Ca6Sn2O [Fm-3m] by r2SCAN+rVV10 => net moment 0.00 μB/atom
WGa31Sb8As24 [Cm] by r2SCAN+rVV10 => net moment 0.05 μB/atom
α-Na2PtO3 by r2SCAN => net moment 0.00 μB/atom
Pt3 S8 Ta2 [Pbam] by r2SCAN+rVV10 => net moment 0.00 μB/atom
Ca3 Si4 Sr5 [Pm] by r2SCAN => net moment 0.00 μB/atom
In1 Sc2 Se4 [C2/m] by r2SCAN+rVV10 => net moment 0.00 μB/atom
LiLa12Ag3Ge4S28 [P3] by r2SCANh => net moment 0.00 μB/atom
rock-salt ScBi [Fm-3m] by r2SCAN+rVV10 => net moment 0.00 μB/atom
rhombohedral Bi2Se3 [R-3m] by rev-vdW-DF2 => net moment 0.00 μB/atom
FeCo4Ni8 [I4/m] by r2SCAN => net moment 1.24 μB/atom
As2Se3 [R-3m] by r2SCAN+D4 => net moment 0.00 μB/atom
Ag1 Ni2 Y2 [Cmmm] by r2SCAN => net moment 0.00 μB/atom
Cd1 Eu2 Zn1 [P4/mmm] by r2SCAN+rVV10 => net moment 0.00 μB/atom
Br6 Na2 Pd1 [P2_1/c] by r2SCAN+rVV10 => net moment 0.00 μB/atom
Hf5 N4 Sc1 [C2/m] by PBEsol => net moment 0.00 μB/atom
As3 Ba3 In1 [Pnma] by r2SCAN+rVV10 => net moment 0.00 μB/atom